Calculated properties

[DFT-LDA] Mg/Zr co-substituted GaN in the layered hexagonal phase, kept flat, with cation-site fractions of 4.17% and 4.17%, respectively, stress-free, one quasi-random Ga44Mg2Zr2N48 cell (remark: not checked against measurements): total energy relative to the wurtzite structure = 408.2 meV per formula unit
[r2SCAN+rVV10] layered hexagonal ZnO (layers constrained to be planar) with 50% of all cations replaced by Mg, exclusively in alternate basal planes, stress-free, Zn24Mg24O48 cell (remark: not checked against measurements): total energy relative to the wurtzite structure = 0.1 meV per formula unit
[DFT-LDA] rocksalt (RS) Al0.67Sc0.33N supercell with substitutional doping of 2.08 Mg per 100 cations and 2.08 O per 100 anions, stress-free, one quasi-random Al31Sc16MgN47O cell (remark: the same calculation in r2SCAN+rVV10 missed its lab check): total energy relative to the wurtzite structure = -1.4 meV per formula unit
[HSE06 on r2SCAN+rVV10 geometries] sphalerite-type AlN with 4.17% Ca occupancy of the cation sites and 4.17% O occupancy of the anion sites, stress-free, one quasi-random Al46Ca2N46O2 cell (remark: not checked against measurements): total energy relative to the wurtzite structure = 60.2 meV per formula unit